First-principles data

orthorhombic PuRuGaH2 (space group Cmcm) by r2SCAN meta-GGA → magnetic moment 0.00 μB/atom
orthorhombic BaCuF5 (space group Imma) by r2SCAN meta-GGA → magnetic moment 0.00 μB/atom
tetragonal Fe2CrO4 (space group P41) by r²SCAN+U → magnetic moment 0.29 μB/atom [experimental value: Fe2CrO4 (Fd-3m): saturation moment per atom 0.286 μB]
triclinic SrCa2SbO6 (space group P1) by r2SCAN meta-GGA → magnetic moment 0.00 μB/atom
orthorhombic CaTi2IrO8 (space group Cmmm) by r2SCAN meta-GGA → magnetic moment 0.00 μB/atom
BaIn2CrF8 (space group P-1) by r²SCAN+U → magnetic moment 0.33 μB/atom
rhombohedral K4PaNp3O12 (space group R-3) by r²SCAN+U → magnetic moment 0.30 μB/atom
CrSeBr (space group Pmmn) by r²SCAN+rVV10 → magnetic moment 1.00 μB/atom
orthorhombic BaGdFe2O5 (space group Pmma) by r²SCAN+U → magnetic moment 0.00 μB/atom
hexagonal FrCoBr3 (space group P63/mmc) by r²SCAN+U+rVV10 → magnetic moment 0.00 μB/atom
hexagonal TiFeP (space group P-62m) by r2SCAN meta-GGA → magnetic moment 0.00 μB/atom
trigonal BaAlV2O8 (space group P-3m1) by r2SCAN meta-GGA → magnetic moment 0.08 μB/atom